transition-state theory on HSE06-D3(BJ)//r2SCAN+rVV10 gives the reaction [C2H3O2]* + Mo(C6H6)2 → [C2H3O2]Mo(C6H6)* + C6H6 at a full inhibitor layer of acetic acid (bound by AcOH + NH2* → C2H3O2* + NH3; 4.3 per nm²) on amorphous Si3N4 surface with 4.3 NH2 nm⁻² and 4.3 NH nm⁻² (10 Pa gas pressure, 1.16 nm² cell) (remark: not checked against measurements; a structure isn't fully relaxed; from a constrained structure, not a true saddle; its edge-sharing tetrahedra may be unusually reactive; one patch of a glass that a learned potential made; the product can fall back, so it assumes a further step that takes 1 s; the slab has a lower form; the true top may be higher; with estimated vibrations) a log10 of net reaction events per site per second at 150 °C, disregarding competing reactions of -15.1, a log10 of net reaction events per site per second at 250 °C, disregarding competing reactions of -12.3 and a log10 of net reaction events per site per second at 350 °C, disregarding competing reactions of -9.9.

transition-state theory on ωB97M-V//r2SCAN+rVV10 gives the reaction O-H* + BuCHCH2 → O-(BuCHCH2·H)* (BuCHCH2 = 1-hexene) on model SiOCH: methylated a-SiO2, 2.8 Si-CH3 nm⁻², 1.4 OH nm⁻² (10 Pa gas pressure, 1.45 nm² cell) (remark: r2SCAN+rVV10 missed its lab check on sticking probabilities; one patch of a glass that a learned potential made; the slab may have a lower form) a log10 of net reaction events per site per second at 150 °C, disregarding competing reactions of -16.9, a log10 of net reaction events per site per second at 250 °C, disregarding competing reactions of -14.0, a log10 of net reaction events per site per second at 350 °C, disregarding competing reactions of -11.9 and a log10 of net reaction events per site per second at 450 °C, disregarding competing reactions of -10.4.

transition-state theory on r2SCAN+rVV10 gives the reaction benzotriazole → C6H5N3* (with its ring open) on clean Ru(0001) surface (10 Pa gas pressure, 1.01 nm² cell) (remark: this method missed its lab check on sticking probabilities) a log10 of net reaction events per site per second at 150 °C, disregarding competing reactions of 4.4, a log10 of net reaction events per site per second at 250 °C, disregarding competing reactions of 4.3, a log10 of net reaction events per site per second at 350 °C, disregarding competing reactions of 4.3 and a log10 of net reaction events per site per second at 450 °C, disregarding competing reactions of 4.3.